Relaxed structures from a DFT study of interstitial Li at the Ga core of the 30° Shockley partial in GaP (F-43m)

They can include metastable forms and reference structures, such as a clean host or a free molecule. Learned potentials proposed many of the starting structures, and made any amorphous part.

The defect in the dipole's cell (Ga288LiP288, charge +1), relaxed in r2SCAN:
577
Lattice="20.6184 -18.908 0.9328 19.5518 18.908 -0.8187 0 0 15.4207" pbc="T T T"
P 12.015 9.042 -0.343
Ga 27.618 9.829 -0.276
P 16.532 5.894 -0.175
Ga 25.433 6.675 -0.195
P 18.739 9.031 -0.157
P 25.409 9.03 -0.2
Ga 14.26 9.819 -0.224
Ga 20.966 9.813 -0.151
P 14.286 12.187 -0.2
P 21.066 2.74 -0.066
Ga 16.596 3.538 -0.11
Ga 23.279 3.53 -0.09
P 23.219 5.887 -0.144
Ga 18.763 6.672 -0.143
P 20.969 12.173 -0.118
Ga 16.53 12.964 -0.127
Ga 23.189 12.957 -0.145
P 23.212 15.316 -0.073
Ga 21.177 0.383 0.046
P 16.594 15.326 -0.043
Ga 18.837 16.129 -0.019
P 12.471 -0.444 0.141
Ga 14.626 0.395 0.053
Ga 25.825 -2.76 0.234
Ga 12.493 -2.81 0.278
P 28.167 -6.676 0.39
P 30.425 -3.46 0.395
Ga 10.316 -6.061 0.451
Ga 30.407 -5.852 0.483
P 10.346 -3.746 0.457
P 8.069 -6.739 0.571
Ga 5.864 -2.792 0.688
Ga 32.693 -2.72 0.818
P 5.908 -0.415 0.823
Ga 3.76 0.422 0.928
P 39.646 -0.41 1.06
Ga 37.448 0.398 1.122
P 32.845 -0.356 1.203
P 4.06 2.771 1.155
Ga 6.33 3.54 1.22
P 6.385 5.902 1.319
Ga 33.172 3.609 1.436
P 33.2 5.953 1.474
Ga 8.639 6.658 1.501
P 9.215 -0.605 1.616
P 10.985 2.694 1.625
P 30.954 2.869 1.595
Ga 28.75 6.735 1.618
P 28.742 9.077 1.632
Ga 10.894 9.853 1.56
Ga 13.213 3.528 1.733
P 13.161 5.89 1.659
P 26.555 5.903 1.724
Ga 15.4 6.675 1.739
P 15.385 9.037 1.716
Ga 24.298 9.811 1.737
P 17.722 2.745 1.841
P 24.398 2.745 1.841
Ga 26.6 3.545 1.783
P 19.882 5.886 1.793
Ga 22.104 6.67 1.784
P 22.078 9.028 1.773
Ga 17.622 9.817 1.769
P 17.637 12.179 1.803
P 24.294 12.167 1.765
Ga 19.868 12.966 1.821
P 28.888 -0.395 1.886
Ga 24.525 0.388 1.946
Ga 19.944 3.529 1.851
P 19.919 15.327 1.901
Ga 22.146 16.128 1.883
P 15.649 -0.402 2.034
P 22.318 -0.408 1.976
Ga 11.306 0.371 1.995
Ga 17.859 0.39 1.992
P 18.015 -16.143 2.12
Ga 20.24 -15.344 2.089
P 20.232 -3.547 2.108
Ga 15.777 -2.76 2.134
Ga 22.455 -2.765 2.112
P 20.298 -12.984 2.164
Ga 15.868 -12.181 2.22
Ga 22.53 -12.199 2.175
P 15.868 -9.827 2.244
P 22.55 -9.837 2.203
Ga 24.786 -9.057 2.247
Ga 18.09 -9.045 2.203
P 18.067 -6.688 2.187
P 24.778 -6.693 2.221
Ga 20.29 -5.905 2.173
P 13.572 -3.563 2.222
P 26.972 -3.541 2.203
Ga 29.204 -2.724 2.247
Ga 13.613 -5.922 2.263
Ga 27.014 -5.905 2.292
Ga 9.19 -2.892 2.308
P 29.279 -9.868 2.393
Ga 11.419 -9.074 2.371
P 11.404 -6.726 2.399
P 31.533 -6.672 2.445
Ga 30.93 0.62 2.372
Ga 6.956 -5.962 2.512
Ga 33.785 -5.916 2.648
P 6.975 -3.611 2.562
Ga 7.215 0.388 2.631
P 33.838 -3.548 2.731
Ga 36.104 -2.781 2.823
P 2.734 -0.411 2.861
Ga 0.539 0.402 2.917
P 36.322 -0.417 3.019
Ga 34.136 0.385 3.125
P 7.499 2.707 3.135
P 34.246 2.765 3.324
Ga 32.098 6.722 3.424
Ga 9.779 3.442 3.478
P 9.774 5.832 3.46
P 29.86 6.01 3.535
P 12.015 9.04 3.513
Ga 29.87 3.688 3.551
Ga 12.012 6.66 3.562
Ga 14.257 9.824 3.631
Ga 27.629 9.835 3.578
P 14.349 2.74 3.703
P 27.717 2.753 3.699
Ga 16.586 3.527 3.749
P 16.527 5.887 3.682
P 23.226 5.89 3.71
Ga 18.759 6.67 3.713
Ga 25.44 6.683 3.659
P 18.74 9.03 3.698
P 25.415 9.039 3.654
Ga 20.968 9.816 3.705
P 14.278 12.194 3.656
P 20.98 12.178 3.736
Ga 16.521 12.967 3.731
Ga 23.204 12.967 3.71
Ga 27.79 0.373 3.834
P 21.071 2.742 3.787
Ga 23.282 3.531 3.765
P 16.576 15.33 3.818
P 23.257 15.332 3.78
Ga 18.815 16.128 3.84
P 19.001 -0.405 3.912
P 25.601 -0.411 3.907
Ga 14.474 0.39 3.932
Ga 21.205 0.385 3.894
P 21.335 -16.14 4.01
Ga 23.574 -15.342 4.022
Ga 19.113 -2.762 4.027
P 12.231 -0.42 4.04
Ga 16.91 -15.344 4.063
P 16.963 -12.982 4.132
P 23.642 -12.982 4.106
Ga 19.187 -12.194 4.099
P 19.199 -9.834 4.127
Ga 21.428 -9.051 4.127
P 21.41 -6.691 4.109
Ga 16.954 -5.908 4.117
Ga 23.642 -5.913 4.134
P 16.9 -3.551 4.057
P 23.585 -3.554 4.062
Ga 12.44 -2.773 4.138
Ga 25.813 -2.763 4.097
Ga 25.885 -12.203 4.17
P 25.916 -9.836 4.188
Ga 14.76 -9.051 4.184
P 14.738 -6.698 4.175
P 28.171 -6.672 4.245
P 30.44 -3.45 4.244
P 12.546 -9.846 4.266
Ga 28.16 -9.052 4.294
Ga 10.26 -5.903 4.315
Ga 30.412 -5.843 4.335
P 10.222 -3.512 4.327
P 8.061 -6.72 4.426
Ga 5.936 -2.792 4.537
P 6.187 -0.425 4.633
Ga 32.73 -2.744 4.667
Ga 3.942 0.395 4.75
Ga 31.009 0.622 4.831
P 39.576 -0.41 4.927
Ga 37.377 0.399 4.994
P 4.09 2.757 5.001
P 33.065 -0.417 5.072
Ga 6.348 3.529 5.06
P 6.395 5.896 5.163
Ga 33.19 3.618 5.28
P 33.209 5.961 5.333
Ga 8.644 6.658 5.349
P 30.989 2.882 5.431
Ga 10.894 9.856 5.414
P 10.943 2.67 5.505
P 13.149 5.873 5.519
Ga 28.751 6.736 5.487
P 28.742 9.077 5.492
Ga 13.193 3.504 5.598
Ga 26.597 3.546 5.617
P 19.885 5.886 5.647
P 26.553 5.905 5.579
Ga 15.392 6.666 5.593
Ga 22.106 6.668 5.637
P 15.382 9.031 5.569
P 22.077 9.026 5.628
Ga 17.619 9.813 5.622
Ga 24.297 9.806 5.593
P 24.289 12.161 5.626
P 29.048 -0.353 5.739
P 17.727 2.745 5.693
P 24.395 2.745 5.697
Ga 19.949 3.528 5.704
P 17.639 12.176 5.653
Ga 19.87 12.966 5.67
P 19.925 15.328 5.744
Ga 22.152 16.133 5.723
P 15.671 -0.407 5.831
P 22.298 -0.409 5.846
Ga 17.875 0.39 5.814
Ga 24.497 0.386 5.82
Ga 20.226 -15.342 5.946
P 17.997 -16.142 5.977
P 20.292 -12.982 6.02
Ga 22.524 -12.192 6.031
P 18.065 -6.686 6.048
Ga 20.289 -5.906 6.031
P 13.576 -3.568 6.044
P 20.229 -3.548 5.97
Ga 15.78 -2.765 5.973
Ga 22.45 -2.766 5.971
Ga 11.175 0.362 6.044
Ga 15.873 -12.176 6.076
P 15.87 -9.823 6.104
P 22.55 -9.831 6.058
Ga 24.788 -9.05 6.104
Ga 18.091 -9.043 6.061
P 24.784 -6.686 6.076
Ga 13.617 -5.926 6.103
Ga 27.023 -5.893 6.145
P 26.993 -3.525 6.054
Ga 29.23 -2.694 6.095
P 29.281 -9.869 6.245
Ga 11.419 -9.079 6.193
P 11.407 -6.732 6.19
P 31.531 -6.67 6.301
Ga 6.95 -5.974 6.379
Ga 9.158 -2.89 6.376
Ga 33.782 -5.916 6.515
P 6.95 -3.627 6.456
P 33.829 -3.55 6.61
P 2.763 -0.403 6.649
Ga 36.092 -2.772 6.691
Ga 0.559 0.402 6.721
Ga 7.083 0.407 6.684
P 36.278 -0.407 6.922
Ga 34.079 0.423 7.041
P 7.462 2.735 7.012
P 9.156 -0.598 7.062
P 34.241 2.786 7.189
Ga 9.756 3.462 7.348
P 9.766 5.845 7.317
Ga 32.09 6.732 7.278
Ga 29.881 3.608 7.384
P 29.872 5.959 7.386
Ga 12.009 6.663 7.417
P 12.015 9.042 7.367
Ga 27.621 9.825 7.435
P 27.705 2.774 7.544
P 16.532 5.895 7.536
Ga 25.437 6.673 7.515
P 25.41 9.028 7.51
Ga 14.26 9.819 7.486
P 14.286 12.187 7.51
Ga 27.859 0.422 7.627
P 14.372 2.74 7.556
P 21.068 2.74 7.646
Ga 16.596 3.538 7.6
Ga 23.282 3.529 7.621
P 23.221 5.886 7.567
Ga 18.763 6.673 7.567
P 18.739 9.031 7.553
Ga 20.965 9.813 7.559
P 20.968 12.173 7.592
Ga 16.529 12.965 7.583
Ga 23.189 12.957 7.565
P 23.212 15.317 7.637
P 25.657 -0.399 7.734
P 16.594 15.328 7.665
Ga 18.836 16.13 7.691
P 18.966 -0.402 7.776
Ga 14.626 0.395 7.764
Ga 21.18 0.382 7.759
P 21.34 -16.14 7.855
Ga 16.909 -15.341 7.925
Ga 23.581 -15.345 7.865
P 16.884 -3.545 7.915
P 23.595 -3.547 7.915
Ga 19.101 -2.759 7.884
Ga 25.824 -2.753 7.943
P 12.471 -0.445 7.851
P 16.964 -12.98 7.99
P 23.644 -12.985 7.952
Ga 19.188 -12.193 7.957
Ga 25.889 -12.213 8.018
P 19.203 -9.833 7.983
P 25.916 -9.843 8.041
Ga 14.75 -9.047 8.04
Ga 21.431 -9.049 7.983
P 14.724 -6.69 8.033
P 21.416 -6.689 7.964
Ga 16.943 -5.904 7.974
Ga 23.647 -5.908 7.988
Ga 12.493 -2.81 7.988
P 12.527 -9.823 8.122
Ga 28.159 -9.056 8.148
P 28.168 -6.675 8.1
P 30.426 -3.456 8.102
Ga 10.316 -6.061 8.161
Ga 30.407 -5.846 8.193
P 10.346 -3.747 8.167
P 8.07 -6.742 8.281
Ga 5.864 -2.792 8.398
Ga 32.695 -2.717 8.531
P 5.907 -0.415 8.533
Ga 3.759 0.422 8.637
P 39.646 -0.409 8.769
Ga 37.446 0.396 8.826
P 32.885 -0.366 8.927
P 4.059 2.771 8.865
Ga 6.33 3.54 8.93
P 6.385 5.902 9.03
Ga 33.173 3.61 9.146
P 33.203 5.955 9.185
Ga 8.639 6.658 9.211
P 9.214 -0.605 9.326
P 10.985 2.694 9.335
P 30.955 2.898 9.314
Ga 28.757 6.729 9.324
P 28.744 9.073 9.344
Ga 10.894 9.854 9.27
Ga 13.213 3.528 9.443
P 13.161 5.89 9.369
P 26.558 5.902 9.435
Ga 15.4 6.675 9.449
P 15.385 9.037 9.427
Ga 24.298 9.811 9.446
Ga 26.607 3.544 9.485
P 19.883 5.887 9.503
Ga 22.105 6.67 9.493
P 22.078 9.028 9.483
Ga 17.621 9.817 9.479
P 17.638 12.179 9.512
P 24.294 12.167 9.475
Ga 19.868 12.966 9.53
P 28.882 -0.399 9.594
P 17.722 2.745 9.551
P 24.404 2.744 9.553
Ga 19.945 3.529 9.561
P 19.92 15.328 9.61
Ga 22.146 16.128 9.593
P 15.649 -0.402 9.744
P 22.326 -0.406 9.689
Ga 11.305 0.371 9.705
Ga 17.86 0.39 9.702
Ga 24.537 0.387 9.655
P 18.013 -16.143 9.829
Ga 20.238 -15.344 9.798
P 20.234 -3.546 9.819
Ga 15.777 -2.76 9.844
Ga 22.457 -2.763 9.822
Ga 30.939 0.626 9.844
P 20.298 -12.984 9.874
Ga 15.868 -12.179 9.93
Ga 22.53 -12.199 9.885
P 22.55 -9.837 9.913
Ga 18.091 -9.044 9.913
P 18.068 -6.686 9.898
P 24.778 -6.693 9.931
Ga 20.291 -5.904 9.883
P 13.572 -3.563 9.933
P 26.972 -3.541 9.911
P 15.869 -9.825 9.954
Ga 24.786 -9.056 9.957
Ga 13.613 -5.922 9.973
Ga 27.014 -5.905 10.001
Ga 9.19 -2.892 10.018
Ga 29.203 -2.722 9.953
P 29.279 -9.868 10.103
Ga 11.419 -9.074 10.082
P 11.405 -6.726 10.109
P 31.534 -6.671 10.155
Ga 6.956 -5.963 10.221
P 6.974 -3.611 10.272
Ga 7.214 0.388 10.34
Ga 33.786 -5.919 10.361
P 33.841 -3.553 10.441
Ga 36.108 -2.783 10.533
P 2.735 -0.411 10.571
Ga 0.54 0.402 10.626
P 36.341 -0.422 10.735
Ga 34.155 0.367 10.828
P 7.499 2.707 10.845
P 34.251 2.755 11.032
Ga 32.101 6.723 11.133
Ga 9.779 3.442 11.189
P 9.774 5.832 11.17
P 12.015 9.04 11.223
Ga 29.876 3.691 11.257
P 29.863 6.013 11.253
Ga 12.012 6.659 11.272
Ga 14.257 9.822 11.343
Ga 27.63 9.836 11.286
P 14.349 2.74 11.413
P 27.722 2.763 11.412
P 16.527 5.887 11.392
P 23.226 5.89 11.419
Ga 18.759 6.67 11.423
Ga 25.44 6.684 11.366
P 18.74 9.03 11.408
P 25.415 9.04 11.364
Ga 20.968 9.816 11.414
P 14.279 12.191 11.368
P 20.98 12.178 11.446
Ga 16.523 12.964 11.442
Ga 23.204 12.967 11.42
Ga 27.811 0.39 11.54
P 21.072 2.742 11.497
Ga 16.586 3.527 11.459
Ga 23.283 3.532 11.471
P 16.579 15.326 11.528
P 23.257 15.332 11.49
P 19.002 -0.404 11.622
P 25.62 -0.407 11.623
Ga 14.474 0.39 11.642
Ga 21.207 0.386 11.603
Ga 18.818 16.126 11.551
P 21.335 -16.139 11.719
Ga 23.574 -15.342 11.732
Ga 19.114 -2.761 11.737
P 12.23 -0.42 11.75
Ga 16.91 -15.345 11.773
P 16.964 -12.983 11.841
P 23.642 -12.982 11.816
Ga 19.188 -12.194 11.809
P 19.2 -9.833 11.838
Ga 21.429 -9.05 11.837
P 21.412 -6.689 11.82
Ga 16.954 -5.907 11.827
Ga 23.644 -5.911 11.844
P 16.901 -3.55 11.768
P 23.589 -3.551 11.773
Ga 12.44 -2.773 11.848
Ga 25.818 -2.761 11.806
Ga 25.885 -12.203 11.88
P 25.916 -9.835 11.898
Ga 14.761 -9.051 11.894
P 14.739 -6.698 11.885
P 12.547 -9.845 11.977
Ga 28.16 -9.051 12.004
P 28.172 -6.671 11.954
Ga 10.26 -5.902 12.025
Ga 30.412 -5.842 12.045
P 10.222 -3.512 12.037
P 30.44 -3.448 11.953
P 8.061 -6.72 12.136
Ga 5.936 -2.792 12.247
P 6.188 -0.425 12.343
Ga 31.022 0.622 12.303
Ga 32.731 -2.746 12.374
Ga 3.942 0.395 12.461
P 39.585 -0.412 12.64
Ga 37.391 0.4 12.702
P 4.091 2.757 12.711
P 33.06 -0.414 12.781
Ga 6.348 3.529 12.77
P 6.395 5.896 12.873
Ga 33.199 3.613 12.985
P 33.211 5.956 13.041
P 30.995 2.859 13.148
Ga 8.644 6.658 13.059
Ga 10.894 9.855 13.124
P 10.942 2.67 13.216
P 13.149 5.873 13.229
Ga 28.747 6.743 13.193
P 28.741 9.082 13.204
Ga 13.193 3.504 13.308
Ga 26.591 3.552 13.323
P 26.551 5.908 13.29
Ga 15.392 6.665 13.304
Ga 22.106 6.669 13.346
P 15.382 9.03 13.28
P 22.077 9.026 13.338
Ga 17.62 9.812 13.333
Ga 24.296 9.807 13.302
P 24.289 12.162 13.336
P 17.727 2.745 13.403
P 24.392 2.746 13.407
Ga 19.948 3.529 13.413
P 19.884 5.886 13.357
P 17.639 12.175 13.364
Ga 19.871 12.965 13.381
Ga 22.153 16.133 13.433
P 15.671 -0.407 13.541
P 29.092 -0.339 13.464
Ga 17.874 0.39 13.523
Ga 24.497 0.388 13.525
P 19.926 15.327 13.456
P 22.299 -0.409 13.555
P 18.001 -16.142 13.686
Ga 20.23 -15.342 13.656
P 20.294 -12.981 13.73
Ga 22.526 -12.191 13.742
Ga 20.289 -5.906 13.741
P 20.23 -3.547 13.68
Ga 15.779 -2.764 13.683
Ga 22.451 -2.766 13.68
Ga 15.875 -12.178 13.784
P 15.87 -9.824 13.814
P 22.551 -9.83 13.768
Ga 18.091 -9.044 13.771
Ga 24.789 -9.049 13.814
P 18.066 -6.686 13.758
P 24.787 -6.683 13.787
Ga 13.617 -5.926 13.813
P 13.575 -3.568 13.754
P 26.998 -3.521 13.765
Ga 29.237 -2.694 13.809
Ga 11.175 0.362 13.755
Ga 11.419 -9.077 13.902
P 11.407 -6.73 13.9
Ga 27.026 -5.892 13.855
P 29.281 -9.869 13.956
P 31.531 -6.67 14.01
Ga 6.95 -5.973 14.089
Ga 9.158 -2.889 14.087
Ga 33.782 -5.918 14.225
P 6.95 -3.627 14.166
P 33.829 -3.55 14.319
Ga 36.095 -2.782 14.4
P 2.766 -0.403 14.361
Ga 0.563 0.403 14.434
Ga 7.083 0.407 14.395
P 36.295 -0.417 14.632
Ga 34.113 0.419 14.742
P 7.462 2.735 14.722
P 9.156 -0.598 14.773
P 34.248 2.785 14.9
Li 30.995 0.828 15.047
P 9.766 5.845 15.028
Ga 32.099 6.735 14.986
Ga 9.756 3.462 15.058
Ga 29.861 3.641 15.097
P 29.874 5.976 15.095
Ga 12.009 6.663 15.127
Ga 27.835 0.422 15.345
P 14.372 2.74 15.266
P 27.696 2.778 15.255
P 25.646 -0.404 15.444
P 18.964 -0.402 15.485
P 21.342 -16.14 15.566
Ga 16.92 -15.339 15.636
Ga 23.582 -15.345 15.576
P 16.884 -3.545 15.625
P 23.595 -3.547 15.625
Ga 19.101 -2.759 15.594
P 16.965 -12.98 15.7
P 23.645 -12.984 15.662
Ga 19.189 -12.193 15.667
Ga 25.89 -12.213 15.728
P 19.203 -9.833 15.694
Ga 14.751 -9.046 15.75
Ga 21.431 -9.049 15.694
P 14.724 -6.69 15.743
P 21.416 -6.689 15.674
Ga 16.943 -5.904 15.684
Ga 23.647 -5.908 15.699
P 12.528 -9.821 15.832
P 25.917 -9.843 15.751
Ga 28.159 -9.057 15.858
